Calculated properties

LDA run on Ge3Si2C [Imm2], -1.5% uniaxial strain along [001] finished: longest distance from C to its first shell of neighbours = 1.870 Å, mean transverse strain = 0.455 %
r2SCAN run on NbZrBa2O6 [P4/mmm, #123] finished: energy of formation = -3.34 eV per atom
PBE run on Sr2RuSnO6 [C2/m], +3% uniaxial strain along [001] finished: volume = 13.3 Å³ per atom
PBEsol run on SbGaSe2Te, freestanding sheet, strained -0.5% along both in-plane axes (remark: doubtful) finished: electron affinity = 4.34 eV